* *CH3C(C)C(CH)CH2 + *O → *CH3C(C)C(C)CH2 + *OH on Ru(10-15): harmonic transition-state theory on RPBE//rev-vdW-DF2 log10 of the forward reaction rate per site in s⁻¹ at unit coverages and 200 °C -2.5, log10 of the forward reaction rate per site in s⁻¹ at unit coverages and 300 °C 0.2, log10 of the forward reaction rate per site in s⁻¹ at unit coverages and 400 °C 2.1, log₁₀(k_−1/s⁻¹), reverse step, per site with θ = 1 for each reacting adsorbate, T = 300 °C -3.9
* surface reaction Al(CH3)2F_ads → Al(CH3)2_ads + F_ads on CoAl(110), Al/Co termination: harmonic transition-state theory on rev-vdW-DF2 (remark: this method missed its lab check on barriers) log₁₀ of the forward rate constant kf (s⁻¹) at 200 °C 8.0, log₁₀ of the forward rate constant kf (s⁻¹) at 300 °C 9.0, log₁₀ of the forward rate constant kf (s⁻¹) at 400 °C 9.6, log₁₀(k_−1/s⁻¹), reverse step, per site with θ = 1 for each reacting adsorbate, T = 300 °C 11.7, base-10 logarithm of the reactive sticking coefficient at 300 °C 0.0
* ring opening of adsorbed cyclo[BBB] to adsorbed BBB on Rh(211): harmonic transition-state theory on RPBE//rev-vdW-DF2 (remark: the saddle has no imaginary mode on a rigid slab; the barrier may be too low, as DFT didn't follow the whole path) log₁₀ of the forward rate constant kf (s⁻¹) at 200 °C 12.5, log₁₀ of the forward rate constant kf (s⁻¹) at 300 °C 12.6, log₁₀ of the forward rate constant kf (s⁻¹) at 400 °C 12.7
* F atom transfer from adsorbed SiClF3 to the Si-terminated TaSi2(10-12) surface, leaving SiClF2*: harmonic transition-state theory on optB88-vdW//rev-vdW-DF2 (remark: the same calculation in rev-vdW-DF2 missed its lab check on barriers; the saddle is mainly another motion than the bond's breaking) log₁₀ of the forward rate constant kf (s⁻¹) at 200 °C 5.5, log₁₀ of the forward rate constant kf (s⁻¹) at 300 °C 6.6, log₁₀ of the forward rate constant kf (s⁻¹) at 400 °C 7.3, log₁₀(k_−1/s⁻¹), reverse step, per site with θ = 1 for each reacting adsorbate, T = 300 °C 4.1, base-10 logarithm of the reactive sticking coefficient at 300 °C -6.2
* reaction MoOCl4* + SiH3* → MoOCl3* + SiH3Cl* on Mo/Si-terminated tetragonal MoSi2(110): harmonic transition-state theory on optB88-vdW//rev-vdW-DF2 (remark: the same calculation in rev-vdW-DF2 missed its lab check on barriers; the barrier may be too low, as DFT didn't follow the whole path) log10 of the forward reaction rate per site in s⁻¹ at unit coverages and 200 °C 9.3, log10 of the forward reaction rate per site in s⁻¹ at unit coverages and 300 °C 9.9, log10 of the forward reaction rate per site in s⁻¹ at unit coverages and 400 °C 10.3, log₁₀(k_−1/s⁻¹), reverse step, per site with θ = 1 for each reacting adsorbate, T = 300 °C 4.6
* reaction MoCp(CO)2(NO)* → Mo(CO)2(NO)* + (Cp)* on Mo(110) precovered with 1.7 (Cp) per nm², A = 1.75 nm²: harmonic transition-state theory on rev-vdW-DF2 (remark: this method missed its lab check on clean surfaces' barriers; an adsorbed state may be short-lived; it may split as it lands; the barrier may be too high, as the path starts above the reactants' lowest state; may be too fast, as any rise to the separated fragments isn't counted) log₁₀ of the forward rate constant kf (s⁻¹) at 200 °C -17.0, log₁₀ of the forward rate constant kf (s⁻¹) at 300 °C -11.7, log₁₀ of the forward rate constant kf (s⁻¹) at 400 °C -7.9
* the reaction B2* → 2 B* on Ir(111): harmonic transition-state theory on RPBE//rev-vdW-DF2 log₁₀ of the forward rate constant kf (s⁻¹) at 200 °C 5.0, log₁₀ of the forward rate constant kf (s⁻¹) at 300 °C 6.4, log₁₀ of the forward rate constant kf (s⁻¹) at 400 °C 7.3, log₁₀(k_−1/s⁻¹), reverse step, per site with θ = 1 for each reacting adsorbate, T = 300 °C 5.9
* *CH2CO → *CHCO + *H over Pt(111): harmonic transition-state theory on RPBE//rev-vdW-DF2 log₁₀ of the forward rate constant kf (s⁻¹) at 200 °C 5.0, log₁₀ of the forward rate constant kf (s⁻¹) at 300 °C 6.4, log₁₀ of the forward rate constant kf (s⁻¹) at 400 °C 7.4, log₁₀(k_−1/s⁻¹), reverse step, per site with θ = 1 for each reacting adsorbate, T = 300 °C 6.1, base-10 logarithm of the reactive sticking coefficient at 300 °C -2.0
* surface decomposition of SiFI3* to SiI3* + F* on the Si termination of TiSi2(111) in the C54 phase: harmonic transition-state theory on optB88-vdW//rev-vdW-DF2 (remark: the same calculation in rev-vdW-DF2 missed its lab check on barriers; the path may rise further; only an estimate, as no saddle converged; further bonds break past the saddle) log₁₀ of the forward rate constant kf (s⁻¹) at 200 °C 9.1, log₁₀ of the forward rate constant kf (s⁻¹) at 300 °C 9.7, log₁₀ of the forward rate constant kf (s⁻¹) at 400 °C 10.1, log₁₀(k_−1/s⁻¹), reverse step, per site with θ = 1 for each reacting adsorbate, T = 300 °C 3.1, base-10 logarithm of the reactive sticking coefficient at 300 °C -1.5
* H atom transfer from adsorbed H2O to the Si-terminated CoSi2(111) surface, leaving OH*: harmonic transition-state theory on r2SCAN+rVV10//rev-vdW-DF2 (remark: the same calculation in rev-vdW-DF2 missed its lab check on barriers) log₁₀ of the forward rate constant kf (s⁻¹) at 200 °C 10.0, log₁₀ of the forward rate constant kf (s⁻¹) at 300 °C 10.4, log₁₀ of the forward rate constant kf (s⁻¹) at 400 °C 10.6, log₁₀(k_−1/s⁻¹), reverse step, per site with θ = 1 for each reacting adsorbate, T = 300 °C 2.1, base-10 logarithm of the reactive sticking coefficient at 300 °C -1.1
* the reaction CH3C(C)CH* → CH3CCH* + C* on Al/Sc-terminated Al3Sc(111): harmonic transition-state theory on r2SCAN+rVV10//rev-vdW-DF2 (remark: the same calculation in rev-vdW-DF2 missed its lab check on barriers) log₁₀ of the forward rate constant kf (s⁻¹) at 200 °C -2.2, log₁₀ of the forward rate constant kf (s⁻¹) at 300 °C 0.4, log₁₀ of the forward rate constant kf (s⁻¹) at 400 °C 2.2
* reaction NiCp2* → Ni(cyclo[CCHCHCHCH])(Cp)* + H* on Ni/Si-terminated NiSi(111) precovered with 1.9 (Cp) per nm², A = 1.54 nm²: harmonic transition-state theory on optB88-vdW//rev-vdW-DF2 (remark: the same calculation in rev-vdW-DF2 missed its lab check on clean surfaces' barriers; may be too fast, as any rise to the separated fragments isn't counted) log₁₀ of the forward rate constant kf (s⁻¹) at 200 °C 4.2, log₁₀ of the forward rate constant kf (s⁻¹) at 300 °C 5.9, log₁₀ of the forward rate constant kf (s⁻¹) at 400 °C 7.1